Simulation summary

We ran r2SCAN with HSE06 band edges on the point defect Gd_Hf in HfZrO4 in P2_1 (ordered structure, atoms exchanged with the bulk elements) (remark: the guest's 4f shell is frozen; not checked against measurements) and found that its formation energy for EF in the middle of the band gap is 1.10 eV and its q minimizing the formation energy E_f(q) at EF = Eg/2 above the VBM is -1 e.
When the point defect Se_Te in rhombohedral Bi2Te3 (3a site, 6-fold coordinated by Bi, average neighbour distance 3.27 Å, with elemental reservoirs) is calculated with r2SCAN+rVV10 with HSE06 band edges (remark: not checked against measurements), the formation energy for EF in the middle of the band gap is -0.26 eV and the q minimizing the formation energy E_f(q) at EF = Eg/2 above the VBM is 0.00 e.